Simulation summary

cubic Sc2CoPd (space group Fm-3m) by DFT (r2SCAN) -> interband ε2 (0.5 eV) 38, interband ε2 (0.75 eV) 20, interband ε2 (1 eV) 28, interband ε2 (1.25 eV) 30, interband ε2 (1.5 eV) 24, interband ε2 (2 eV) 13
hexagonal Ti6Ga2As (space group P-62m) by DFT (r2SCAN) -> interband ε2 (3 eV) 16, interband ε2 (5 eV) 9.0
monoclinic Cu2RhSe4 (space group P2/m) by DFT (r2SCAN) -> interband ε2 (0.5 eV) 20, interband ε2 (0.75 eV) 16, interband ε2 (1 eV) 16, interband ε2 (1.25 eV) 11, interband ε2 (1.5 eV) 11, interband ε2 (2 eV) 12
ZrNbC2 (space group R-3m) by DFT (r2SCAN) -> interband ε2 (3 eV) 15, interband ε2 (5 eV) 11